{"compound": "I4/mmm Nd2O2Te(103) on P21/m HfS3(001)", "method": "r²SCAN+rVV10", "work of separation [J/m²]": 0.397, "shortest distance across [Å]": 2.93, "interface dipole [eV]": -0.286}
{"compound": "Cu₂MgSiS₄(010) deposited on hexagonal ZnS(101̄0) [4H polytype]", "method": "r²SCAN+rVV10", "work of separation [J/m²]": 0.553, "shortest distance across [Å]": 2.29, "interface dipole [eV]": -0.320}
{"compound": "Cu₂MgSiSe₄(010) deposited on Ca₂AsI(0001)", "method": "r²SCAN+rVV10", "work of separation [J/m²]": 0.165, "shortest distance across [Å]": 3.45, "interface dipole [eV]": 0.264}
{"compound": "ZrPtGe(100) deposited on LaMg(100), fit 2", "method": "r²SCAN+rVV10", "work of separation [J/m²]": 3.20, "shortest distance across [Å]": 2.93, "contact potential [eV]": 2.56}